First-principles data

At the DFT-r2SCAN level, W on In's site next to interstitial H in InGaZnO4 [P2/m] (with its cations ordered, on the In site with 6 O neighbours at a mean 2.19 Å, net spin 1 μB at charge +3 and 2 μB at charge +2) (remark: the pair isn't bound at some charges; from an extrapolated curve; such values missed their lab check) shows a relaxation energy (charge +2, from the geometry of charge +3) of 0.67 eV and a Huang Rhys factor (charge +2, from the geometry of charge +3) of 15.